* C16H10AgClN4O6 (space group P-1): r²SCAN+rVV10 electron DOS mass mde 10 m_0, effective density of states in the conduction band at 300 K 8.4e+20 cm⁻³, ΔE to next CB 0.06 eV, valence-band density-of-states effective mass 17 m_0, effective density of states in the valence band at 300 K 1.8e+21 cm⁻³, splitting of the top two valence bands 0.24 eV